NbSe6Ta2 (No. 12) | r2SCAN+rVV10 | 5d-projected local density of states at the Fermi level per eV per tantalum atom 0.70 | 4d-projected local density of states at the Fermi level per eV per niobium atom 1.15 | 4p-projected local density of states at the Fermi level per eV per selenium atom 0.17
La3PtRh2Sn3 (No. 189) | r2SCAN | 5d-projected local density of states at the Fermi level per eV per lanthanum atom 0.53 | 4f-projected local density of states at the Fermi level per eV per lanthanum atom 0.076 | 4d-projected local density of states at the Fermi level per eV per rhodium atom 0.46 | 5d-projected local density of states at the Fermi level per eV per platinum atom 0.15 | 5s-projected local density of states at the Fermi level per eV per tin atom 0.019 | 5p-projected local density of states at the Fermi level per eV per tin atom 0.41
AlAu8 (No. 139) | r2SCAN | 5d-projected local density of states at the Fermi level per eV per gold atom 0.094 | 3p-projected local density of states at the Fermi level per eV per aluminum atom 0.46
Ru5TaZr4 (No. 123) | r2SCAN | 4d-projected local density of states at the Fermi level per eV per zirconium atom 0.27 | 5d-projected local density of states at the Fermi level per eV per tantalum atom 0.61 | 4d-projected local density of states at the Fermi level per eV per ruthenium atom 0.47
IrMg2 (No. 63) | r2SCAN | 5d-projected local density of states at the Fermi level per eV per iridium atom 0.25
Zn6Ga12Al (R-3) | r2SCAN | 3d-projected local density of states at the Fermi level per eV per zinc atom 0.013 | 4s-projected local density of states at the Fermi level per eV per gallium atom 0.096 | 4p-projected local density of states at the Fermi level per eV per gallium atom 0.30 | 3p-projected local density of states at the Fermi level per eV per aluminum atom 0.24
BiLa4Sb2Te (No. 10) | r2SCAN+rVV10 | 5d-projected local density of states at the Fermi level per eV per lanthanum atom 0.43 | 4f-projected local density of states at the Fermi level per eV per lanthanum atom 0.067 | 6s-projected local density of states at the Fermi level per eV per bismuth atom 0.001 | 6p-projected local density of states at the Fermi level per eV per bismuth atom 0.079 | 5s-projected local density of states at the Fermi level per eV per antimony atom 0.001 | 5p-projected local density of states at the Fermi level per eV per antimony atom 0.063
AuBaSn2 (No. 63) | r2SCAN | 5d-projected local density of states at the Fermi level per eV per barium atom 0.35 | 5d-projected local density of states at the Fermi level per eV per gold atom 0.10 | 5s-projected local density of states at the Fermi level per eV per tin atom 0.046 | 5p-projected local density of states at the Fermi level per eV per tin atom 0.37
ordered Hf0.75Zr0.25Al2 (No. 160) | r2SCAN | 5d-projected local density of states at the Fermi level per eV per hafnium atom 0.53 | 4d-projected local density of states at the Fermi level per eV per zirconium atom 0.61 | 3p-projected local density of states at the Fermi level per eV per aluminum atom 0.025
La5Si2Sn2 (No. 64) | r2SCAN | 5d-projected local density of states at the Fermi level per eV per lanthanum atom 0.46 | 4f-projected local density of states at the Fermi level per eV per lanthanum atom 0.036 | 5s-projected local density of states at the Fermi level per eV per tin atom 0.006 | 5p-projected local density of states at the Fermi level per eV per tin atom 0.12 | 3p-projected local density of states at the Fermi level per eV per silicon atom 0.065
CaYbAsCl (R3m) | r2SCAN+rVV10 | 3d-projected local density of states at the Fermi level per eV per calcium atom 0.013 | 5d-projected local density of states at the Fermi level per eV per ytterbium atom 0.012 | 4f-projected local density of states at the Fermi level per eV per ytterbium atom 1.46 | 4s-projected local density of states at the Fermi level per eV per arsenic atom 0.00 | 4p-projected local density of states at the Fermi level per eV per arsenic atom 0.012 | 3p-projected local density of states at the Fermi level per eV per chlorine atom 0.002
Ba2PtAg3 (Fmmm) | r2SCAN | 5d-projected local density of states at the Fermi level per eV per barium atom 0.45 | 5d-projected local density of states at the Fermi level per eV per platinum atom 0.22 | 4d-projected local density of states at the Fermi level per eV per silver atom 0.036
GaMg3Pd (No. 6) | r2SCAN | 4d-projected local density of states at the Fermi level per eV per palladium atom 0.11 | 4s-projected local density of states at the Fermi level per eV per gallium atom 0.076 | 4p-projected local density of states at the Fermi level per eV per gallium atom 0.34
alpha-MgPd3 (No. 139) | r2SCAN | 4d-projected local density of states at the Fermi level per eV per palladium atom 1.11
Ge3LaY (No. 63) | r2SCAN | 5d-projected local density of states at the Fermi level per eV per lanthanum atom 0.68 | 4f-projected local density of states at the Fermi level per eV per lanthanum atom 0.14 | 4d-projected local density of states at the Fermi level per eV per yttrium atom 0.97 | 4s-projected local density of states at the Fermi level per eV per germanium atom 0.048 | 4p-projected local density of states at the Fermi level per eV per germanium atom 0.32
Ca3NiSr (No. 221) | r2SCAN | 4d-projected local density of states at the Fermi level per eV per strontium atom 0.57 | 3d-projected local density of states at the Fermi level per eV per calcium atom 0.31 | 3d-projected local density of states at the Fermi level per eV per nickel atom 0.19
FeOsSc (No. 74) | r2SCAN | 3d-projected local density of states at the Fermi level per eV per scandium atom 0.33 | 3d-projected local density of states at the Fermi level per eV per iron atom 0.47 | 5d-projected local density of states at the Fermi level per eV per osmium atom 0.35
Pd9Zn2Sb (P4/mmm) | r2SCAN | 4d-projected local density of states at the Fermi level per eV per palladium atom 0.89 | 3d-projected local density of states at the Fermi level per eV per zinc atom 0.014 | 5s-projected local density of states at the Fermi level per eV per antimony atom 0.091 | 5p-projected local density of states at the Fermi level per eV per antimony atom 0.31
Ni4SnY (No. 65) | r2SCAN | 4d-projected local density of states at the Fermi level per eV per yttrium atom 0.57 | 3d-projected local density of states at the Fermi level per eV per nickel atom 0.79 | 5s-projected local density of states at the Fermi level per eV per tin atom 0.055 | 5p-projected local density of states at the Fermi level per eV per tin atom 0.43
C8Cl5La8 (No. 14) | r2SCAN | 5d-projected local density of states at the Fermi level per eV per lanthanum atom 0.44 | 4f-projected local density of states at the Fermi level per eV per lanthanum atom 0.11 | 2p-projected local density of states at the Fermi level per eV per carbon atom 0.24 | 3p-projected local density of states at the Fermi level per eV per chlorine atom 0.018
LaMnRhSi2 (No. 119) | r2SCAN | 5d-projected local density of states at the Fermi level per eV per lanthanum atom 0.44 | 4f-projected local density of states at the Fermi level per eV per lanthanum atom 0.061 | 3d-projected local density of states at the Fermi level per eV per manganese atom 0.46 | 4d-projected local density of states at the Fermi level per eV per rhodium atom 0.47 | 3p-projected local density of states at the Fermi level per eV per silicon atom 0.23
AgLaPdZn (No. 160) | r2SCAN | 5d-projected local density of states at the Fermi level per eV per lanthanum atom 0.93 | 4f-projected local density of states at the Fermi level per eV per lanthanum atom 0.11 | 4d-projected local density of states at the Fermi level per eV per palladium atom 0.15 | 4d-projected local density of states at the Fermi level per eV per silver atom 0.040 | 3d-projected local density of states at the Fermi level per eV per zinc atom 0.008
In3MgSr2 (No. 69) | r2SCAN | 4d-projected local density of states at the Fermi level per eV per strontium atom 0.38 | 5s-projected local density of states at the Fermi level per eV per indium atom 0.020 | 5p-projected local density of states at the Fermi level per eV per indium atom 0.33
ordered Sc7Zr0.5Ti0.5 (No. 38) | r2SCAN | 3d-projected local density of states at the Fermi level per eV per scandium atom 0.73 | 4d-projected local density of states at the Fermi level per eV per zirconium atom 0.85 | 3d-projected local density of states at the Fermi level per eV per titanium atom 1.14